Computed values

dielectric-dependent r²SCAN hybrid on r²SCAN geometries gives the perfect dislocation of pure screw character in cubic Si (silicon) (space group Fd-3m, No. 227) (Burgers vector 1/2⟨110⟩, line along ⟨110⟩, core structure: glide set, reconstructed with a double period, dipole array with cores 19 Å apart) (remark: the same calculation in r2SCAN missed its lab check; the lowest core is split in two, so its energy depends on the cell) a relative core energy ΔE_core (vs the r2SCAN ground-state core) of 0.080 eV/Å. r²SCAN+rVV10 predicts that the reaction Al-N + H2O → Al-OH + H-N of one molecule with one Al-N bond in amorphous Al3O3N (at one 1.89 Å bond picked as typical, with the attacked Al bonded to 2 O and 2 N, and the leaving N to 4 Al at angles of 95°, 105° and 127° to the bond) (remark: a learned potential made the glass; the molecule falls apart with no barrier; the attacked bond doesn't fully break) has a calculated supercell band gap at Γ in the product state of 3.74 eV. r²SCAN gives an O atom (bonded to 3 In and 1 Ga; 2.78 Å from the defect) at an O vacancy holding two H (charge +2; as one H on metal and a hydroxyl; the missing O was bonded to 3 Ga; nearest metals Ga at 1.6 Å, Ga at 2.1 Å, Ga at 2.7 Å, Ga at 2.9 Å and In at 3.4 Å) in a-InGaZnO4 model prepared by cooling at 3 K/ps (remark: such values missed their lab check; a learned potential made the glass; includes a lasting rearrangement of the glass) a C_Q(¹⁷O) of 2.66 MHz and a η (EFG) of 0.75. r²SCAN+rVV10 predicts that the reaction O-H* + HfI4 → O-HfI3* + HI at a full inhibitor layer of aniline (bound by aniline + OH* → C6H6N* + H2O; 4.2 per nm²) on a-HfO2 with a surface OH coverage of 6.7 per nm² (1.19 nm² cell) (remark: not checked against measurements; a higher saddle may lie on the way; one patch of a glass that a learned potential made) has a transition-state energy relative to the separated reactants of 2.15 eV, a surface reaction barrier starting from the adsorbed state of 2.74 eV and a transition-state energy difference between the inhibited and uninhibited surfaces (inhibited − uninhibited, each at its best site) of 4.29 eV. r²SCAN on r²SCAN+rVV10 geometries predicts that a C atom (in C5H8O2; bonded to 3 H and C; one of 2 alike) of reacted acetylacetone (enol) (turned into C6H11O2 (with CH3 from the slab, on Si)) on amorphous SiO2 with 4.1 Si-CH3 groups/nm² (coverage 0.69 per nm²) (remark: one small patch, and a learned potential made the glass; other products may be lower) has a ground-state QTAIM charge of C of 0.07 e, a final-state partial charge on C from Bader analysis, including the charge of the core hole of -1.08 e, a ΔN_Bader of the adsorbate (core-hole state minus ground state, overestimates charge transfer) of 0.16 and a spread of the C 1s initial-state shifts across like atoms (highest minus lowest) of 0.20 eV. optB88-vdW//rev-vdW-DF2 gives the reaction MoF6(g) + 3/2 SiH4(g) → Mo(s) + 3/2 SiF4(g) + 3 H2(g), per Mo atom deposited (remark: this method missed its lab check, putting depositions too far uphill) an E_elec(products) − E_elec(reactants) of -6.16 eV, a reaction Gibbs energy at 200 °C with all gaseous species at partial pressures of 1 bar of -7.23 eV, a reaction Gibbs energy at 300 °C with all gaseous species at partial pressures of 1 bar of -7.44 eV and a reaction Gibbs energy at 400 °C with all gaseous species at partial pressures of 1 bar of -7.65 eV. r²SCAN+rVV10//rev-vdW-DF2 gives CHNH* on Ru(0001) (remark: the same calculation in rev-vdW-DF2 missed its lab check) a formation energy taking CH4(g), NH3(g) and H2(g) as reference states of 0.70 eV. ωB97M-V/SMD//B3LYP-D4 gives the second transition state in the aqueous cleavage of the Si-Si bond of Si(SiH3)2(OH)-SiH3 (a cluster model of silicon) by HF (2 further explicit waters, etchant at 1 mol/L, associative path; at this point: Si-Si breaks and 2 H transfers) a WBI of the Si–Si bond to the leaving group of 0.09, an IAO partial charge of the central Si of 1.09 e and a leaving-silicon IAO charge of -0.24 e. transition-state theory on ωB97M-V//r²SCAN+rVV10 predicts that the reaction Ru(tmm)(CO)3 → Ru(tmm)(CO)2* + CO (Ru(tmm)(CO)3 = tricarbonyl(trimethylenemethane)ruthenium) at a full inhibitor layer of acetylacetone (enol) (bound by Hacac + OH* → C5H7O2* + H2O; 3.6 per nm²) on a-Al2O3 with a surface OH coverage of 7.2 per nm² (1.11 nm² cell, gas at 10 Pa) (remark: not checked against measurements; a higher saddle may lie on the way; a surface atom is drawn up, over an unknown barrier; an unconfirmed saddle; one patch of a glass that a learned potential made; the slab has a lower form; with estimated vibrations) has a log₁₀ of the net reaction rate per surface site (s⁻¹) at 150 °C, side reactions ignored of -23.3, a log₁₀ of the net reaction rate per surface site (s⁻¹) at 250 °C, side reactions ignored of -18.9 and a log₁₀ of the net reaction rate per surface site (s⁻¹) at 350 °C, side reactions ignored of -15.9. ωB97M-V//ωB97X-D3(BJ) predicts that gaseous NiI2 (name: nickel diiodide) (remark: the ion may have a lower form) has an energy of the optimised, rearranged cation relative to the vertically ionised molecule of -0.21 eV. HSE06 on r²SCAN geometries predicts that an O atom (bonded to 3 Ga; 3.33 Å from the defect) at interstitial H (charge -1; as H on metal; nearest metals Zn at 1.7 Å, Ga at 1.7 Å, Zn at 3.1 Å, Ga at 3.2 Å and Zn at 3.2 Å) in a-GaZnO (Ga:Zn = 5:1) (remark: such values missed their lab check; a learned potential made the glass; usually not the lowest form at this charge; includes a lasting rearrangement of the glass) has a C_Q(¹⁷O) of 6.37 MHz. r²SCAN+rVV10 gives AlMe2Cl adsorbed on bare monoclinic ZrO2(-111) (coverage 0.75 per nm², intact) a shortest adsorbate–surface C–Zr distance of 2.85 Å, a shortest adsorbate–surface Cl–Zr distance of 2.72 Å, a shortest adsorbate–surface Al–O distance of 1.76 Å, a largest change in Al–Cl bond distance upon adsorption of 0.184 Å, a largest change in Al–C bond distance upon adsorption of 0.073 Å and a largest change in C–H bond distance upon adsorption of 0.010 Å. ωB97M-V//ωB97X-D3(BJ) gives gaseous MgH2 (name: magnesium dihydride) (remark: not checked against measurements; the ion is at best metastable) an AEA of -0.03 eV and an anion vertical electron detachment energy (VEDE) of 0.46 eV. r²SCAN gives cubic Ge (germanium) (space group Fd-3m, No. 227) (in biaxial tension in (100), equal strains in the plane, free along its normal) a lowest phonon frequency at 14% biaxial strain (small-supercell wavevectors, translational modes excluded, negative if imaginary) of 1.94 THz. optB88-vdW//rev-vdW-DF2 predicts that the elementary step CH3C(CH3)NCH* + * → CH3C(CH2)NCH* + H* on CoSi2(111) with Si termination (remark: not checked against measurements) has a reaction energy for separately adsorbed reactants and products of 0.38 eV. rev-vdW-DF2 predicts that the surface reaction HBr(ads) → Br(ads) + H(ads) on Al-terminated Al3Ta(110) (remark: not checked against measurements) has a reaction energy for separately adsorbed reactants and products of -1.36 eV. transition-state theory on HSE06-D3(BJ)//r²SCAN+rVV10 predicts that the reaction [C2H5O]* + MoO2Cl2 → Cl* + [C2H5O]MoO2Cl at a full inhibitor layer of ethanol (bound by EtOH + OH* → C2H5O* + H2O; 4.1 per nm²), less one molecule per cell, on amorphous TiO2 with 4.1 OH per nm² (1.46 nm² cell, gas at 10 Pa) (remark: not checked against measurements; no saddle was found; one patch of a glass that a learned potential made; the products lie above the transition state; with estimated vibrations) has a base-10 logarithm of the reactive sticking coefficient, 400 °C of 0.0. transition-state theory with Eckart tunneling on ωB97M-V//ωB97X-D3(BJ) predicts that the formation of Al(CH3)2 and NH3 from AlH(CH3)2 and NH2 via gas-phase abstraction (remark: in ωB97M-V at 300 °C it's limited by collisions, so only an upper bound; overstated, as the saddle lies below the reactants) has a decadic logarithm of the fraction of reactive collisions in the infinite-pressure limit at 100 °C of 0.0, a decadic logarithm of the fraction of reactive collisions in the infinite-pressure limit at 200 °C of 0.0, a decadic logarithm of the fraction of reactive collisions in the infinite-pressure limit at 300 °C of 0.0 and a decadic logarithm of the fraction of reactive collisions in the infinite-pressure limit at 400 °C of 0.0. HSE06-D3(BJ)//r²SCAN+rVV10 with a ωB97M-V cluster correction predicts that the etch step (*N)2(*NH)GeF + H2O(g) → (*N)2GeF(OH)···*NH2 (H2O adding across the Ge-N back bond (to *NH); Ge in place of the reacting Si atom) on β-Si3N4(0001) surface with 6.0 NH2 groups and 6.0 NH groups per nm² (1.50 nm² cell) (remark: r2SCAN+rVV10 missed its lab check on barriers) has an E_act (adsorbed reactants → TS) of 1.52 eV, a transition-state energy relative to the separated reactants of 1.07 eV and a reverse barrier of 0.79 eV. r²SCAN+rVV10 predicts that tetrakis(dimethylamido)zirconium adsorbed on a full inhibitor layer of bis(dimethylamino)dimethylsilane (bound by SiMe2(NMe2)2 → SiC4H12N* + C2H6N*; 1.3 per nm²), less one molecule per cell, on bare (110) face of tungsten (1.48 nm² cell) (remark: not checked against measurements; its electronic state is in doubt) has a molecular adsorption energy, E(surface + molecule) − E(surface) − E(molecule) of -2.53 eV. RPBE//r²SCAN+rVV10 gives the reaction Mo(MeCp)(CO)2(NO) → O* + C8H7MoNO2* (Mo(MeCp)(CO)2(NO) = dicarbonyl(methylcyclopentadienyl)(nitrosyl)molybdenum) on bare TiN(100) (1.16 nm² cell) (remark: not checked against measurements) an E(adsorbed products) − E(separated reactants), with the surface annealed of -1.81 eV. B2GP-PLYP-D3(BJ)//ωB97X-D3(BJ) gives the gas-phase dissociation PH(NH2) → PH + NH2 (remark: not checked against measurements; a structure keeps a stray imaginary mode) a bond strength (BDE, 0 K) of 3.24 eV. scalar-relativistic PBE0 predicts that a neutral Ar atom interacting with a neutral Mo atom in vacuum (lowest electronic state found, head-on collision, by centre-of-mass energy) (remark: not checked against measurements) has a distance of closest approach at 1 eV of 2.353 Å, a distance of closest approach at 3 eV of 2.022 Å, a distance of closest approach at 10 eV of 1.654 Å, a distance of closest approach at 30 eV of 1.360 Å, a distance of closest approach at 100 eV of 1.051 Å and a distance of closest approach at 300 eV of 0.807 Å. ωB97M-V//ωB97X-D3(BJ) gives the reaction C3F6(g) → CF3CFCF(g) + F(g) (parent molecule: hexafluoropropene) (remark: not checked against measurements) a bond strength (BDE, 0 K) of 5.49 eV. rev-vdW-DF2 predicts that the (210) surface of HfSi (space group Pnma) (outer planes as cut: Si2/Hf2/Hf2/Si2 at depths of 0.0/0.2/0.7/0.8 Å, axes: 6.9 × 3.8 × 5.2 Å) (remark: not checked against measurements) has a γ_surf of 1.74 J m⁻². a collision-limit estimate on ωB97M(2)//PBE0-D3(BJ) gives the gas-phase reaction AlF3(NMe3) → AlF3 + NMe3 (remark: not checked against measurements) an upper-limit estimate of log10(k_∞ / s⁻¹) at T = 200 °C of -2.6, an upper-limit estimate of log10(k_∞ / s⁻¹) at T = 300 °C of 1.0 and an upper-limit estimate of log10(k_∞ / s⁻¹) at T = 400 °C of 3.6. PBE0-D3(BJ)//ωB97X-D3(BJ) predicts that the gas-phase dissociative ionization e⁻ + W(CO)4(NH3) → W(CO)4⁺ + NH3 + 2 e⁻ (remark: not checked against measurements) has a thermodynamic threshold (T = 0 K) of 9.77 eV. rev-vdW-DF2 predicts that Ti in place of one Si atom 1.4 Å below the Si-terminated MnP-type RhSi(011) surface (axes b < a < c) has a vertical position of Ti above the clean surface's outermost atoms of -1.52 Å, an off-centre displacement of the titanium atom of 0.41 Å, a minimum Ti–Rh interatomic distance of 2.45 Å, a minimum Ti–Si interatomic distance of 2.68 Å, a Bader charge on Ti of 1.34 e and a maximum displacement of the host atoms of 0.42 Å. ωB97M-V//ωB97X-D3(BJ) predicts that the reaction of WOF4 with CH3OH to form WO(CH3O)F3 and HF in the gas phase (remark: this method missed its lab check on activation energies; the saddle lies below the separated products) has a H(TS) − H(separated reactants) at 298 K on the singlet (S = 0) surface of -4.4 kJ/mol. PBEsol at r²SCAN's lattice predicts that interstitial N next to interstitial N in wurtzite GaN (space group P63mc) (charge +2, Cs symmetry, local vibrational mode: the 3rd highest of 8 found about its light atoms, mainly a stretch of N-N) (remark: the defect has a further local mode, which wasn't calculated) has a harm. freq. of 1143 cm-1. harmonic transition-state theory on r²SCAN+rVV10//rev-vdW-DF2 predicts that HCl* + O* → OH* + Cl* on Al3Ti (110), Al-terminated surface (remark: the same calculation in rev-vdW-DF2 missed its lab check on barriers; a lower minimum lies just before the saddle; no saddle was found on the path) has a 200 °C forward rate constant per site at unit coverages, log10(k/s⁻¹) of 13.0, a 300 °C forward rate constant per site at unit coverages, log10(k/s⁻¹) of 13.1 and a 400 °C forward rate constant per site at unit coverages, log10(k/s⁻¹) of 13.0. PBEsol on r²SCAN+rVV10 geometries gives a shorted capacitor of tetragonal (P4mm) BaTiO3 (001) between SrO-ended SrRuO3(001) electrodes (17 cation planes thick, ending in TiO2, at -2% biaxial strain, cubic perovskite SrRuO3 strained to fit the film, abrupt single-domain model) (remark: not checked against measurements; sensitive to spin; a band edge is near the Fermi level in r2SCAN+rVV10, so carriers may spill into the film) an electric field in the film perpendicular to the interfaces (positive in the polarisation direction) of -3.3 MV/cm.